Compound & Case & Method & Remark & Result \\
\hline
a-InGaZnO (In:Ga:Zn = 4:2:3) & O atom (bonded to 1 Ga and 3 Zn at 1.97 to 2.11 Å), defect-free, melt-quenched sample 5 & HSE06 on r2SCAN geometries & such values missed their lab check; a learned potential made the glass & C_Q (e²qQ/h) of ¹⁷O 4.48 MHz \\
a-InGaZnO (In:Ga:Zn = 1:1:2) & O atom (bonded to 1 In, 1 Ga and 2 Zn; 2.92 Å from the defect) at an O vacancy (charge +2; the missing O was bonded to 1 Ga and 2 Zn; nearest metals Zn at 2.4 Å, Zn at 2.5 Å, Ga at 3.0 Å, Zn at 3.6 Å and Zn at 3.6 Å) & HSE06 on r2SCAN geometries & such values missed their lab check; a learned potential made the glass & C_Q (e²qQ/h) of ¹⁷O -2.90 MHz \\
a-InGaZnO$_{4}$ (low density, 5.24 g/cc) & O atom (bonded to 2 Ga and 1 Zn; 2.65 Å from the defect) at interstitial H (charge -1; as a hydroxyl; nearest metals Zn at 2.5 Å, Ga at 2.5 Å, In at 2.6 Å, In at 2.7 Å and Zn at 3.0 Å) & r2SCAN meta-GGA & such values missed their lab check; a learned potential made the glass; metals trap two of the electrons, and in HSE06 such forms are almost never as stable as charge +1; includes a lasting rearrangement of the glass & C_Q (e²qQ/h) of ¹⁷O 5.61 MHz; EFG asymmetry parameter η 0.59 \\
amorphous In-Ga oxide (In:Ga = 1:1) & O atom (bonded to 3 Ga at 1.87 to 1.94 Å), defect-free, quenched sample 4 & r2SCAN meta-GGA & such values missed their lab check; a learned potential made the glass & C_Q (e²qQ/h) of ¹⁷O 5.86 MHz; EFG asymmetry parameter η 0.17 \\
a-InGaZnO (In:Ga:Zn = 10:1:1) & O atom (bonded to 4 In at 2.12 to 2.40 Å), defect-free, melt-quenched sample 4 & HSE06 on r2SCAN geometries & such values missed their lab check; a learned potential made the glass & C_Q (e²qQ/h) of ¹⁷O 2.55 MHz \\
a-InGaZnO (In:Ga:Zn = 5:1:6) & O atom (bonded to 4 Zn at 1.89 to 2.09 Å), defect-free, melt-quenched sample 3 & r2SCAN with semicore states & such values missed their lab check; a learned potential made the glass & C_Q (e²qQ/h) of ¹⁷O -2.81 MHz \\
amorphous indium-zinc oxide (2:1 In:Zn) & O atom (bonded to 3 In; 3.18 Å from the defect) at interstitial H (charge +1; as a hydroxyl; nearest metals Zn at 2.3 Å, In at 2.6 Å, In at 2.6 Å, Zn at 2.6 Å and In at 2.9 Å) & LAK on r2SCAN geometries & such values missed their lab check; a learned potential made the glass & C_Q (e²qQ/h) of ¹⁷O 4.37 MHz \\
amorphous In-Ga-Zn oxide (In:Ga:Zn = 2:1:1) & O atom (bonded to 3 In and 1 Ga; to 2 In and 1 Ga without the defect; 2.70 Å from the defect) at an O vacancy (charge 0; the missing O was bonded to 3 In and 1 Ga; nearest metals In at 1.5 Å, In at 1.9 Å, Ga at 2.4 Å, In at 2.8 Å and Zn at 3.2 Å) & r2SCAN meta-GGA & such values missed their lab check; a learned potential made the glass; includes a lasting rearrangement of the glass & C_Q (e²qQ/h) of ¹⁷O 2.54 MHz; EFG asymmetry parameter η 0.21 \\